First-principles data

Q: What does r²SCAN on HSE06 geometries give for F on O's site next to Sr on Hf's site in monoclinic HfO2 (P21/c) (charge 0, spin 1/2, on the O site with 3 Hf at a mean 2.08 Å, about C1 symmetry, nucleus: Sr with 1 F at 2.30 Å and 6 O at 2.31 to 2.47 Å, part of the defect, 2.37 Å from the atom with the most spin) (remark: this charge is never the stable one; the isotropic part lacks core polarization)?
A: The isotropic ⁸⁷Sr hyperfine coupling constant is -22.9 MHz and the b(⁸⁷Sr) (hyperfine convention A∥ = a + 2b) is -5.89 MHz.

Task: estimate the DD-PBE0 on HSE06 geometries result for Ag at the Ti position in tetragonal STO (#140) (charge -1, spin 1, about C1 symmetry, nucleus: Sr with 12 O at 2.60 to 2.98 Å, 3.37 Å from the atom with the most spin, mean of 4 alike) (remark: some of the distortion may be the host's own; the isotropic part lacks core polarization).
Answer: isotropic ⁸⁷Sr hyperfine coupling constant 0.55 MHz and b(⁸⁷Sr) (hyperfine convention A∥ = a + 2b) -0.02 MHz

Task: estimate the DD-PBE0 on HSE06 geometries result for F on O's site next to Sr on Hf's site in HfZrO4 (Pc) (polar orthorhombic phase, Hf and Zr in alternate (001) planes, charge 0, spin 1/2, on the O site with 2 Hf and 1 Zr at a mean 2.11 Å, about C1 symmetry, nucleus: Sr with 1 F at 2.25 Å and 7 O at 2.31 to 3.13 Å, part of the defect, 4.67 Å from the atom with the most spin) (remark: this charge is never the stable one; the defect's images may have set the spin's place; the isotropic part lacks core polarization).
Answer: isotropic ⁸⁷Sr hyperfine coupling constant -4.11 MHz and b(⁸⁷Sr) (hyperfine convention A∥ = a + 2b) -2.57 MHz